diamond-cubic Ge (Fd-3m), Cd on Ge's site, at the measured lattice, charge 0, spin 1, about C3v symmetry, nucleus: Ge with 4 Ge at 2.45 Å, 6.12 Å from the atom with the most spin, mean of 6 alike
functional: DD-PBE0 on HSE06 geometries
remark: probably depends on the cell's size; sensitive to the k-mesh; the isotropic part lacks core polarization
isotropic component of the germanium-73 hyperfine tensor: -0.18 MHz
uniaxial part (A∥ − A_iso)/2 of the Ge-73 hyperfine tensor: -0.57 MHz